DFT results

Formula & Symmetry & Case & Method & Remark & Relative energy vs. the Pmmm ordering with 58% heteroatomic pairs [meV atom⁻¹] \\
\hline
orthorhombic Ta8C3N5 & Pmm2 & 46% unlike-species pairs, Pmm2 ordering & DFT (LDA) & doubtful: it includes the strain energy of another functional's geometry & 9.838 \\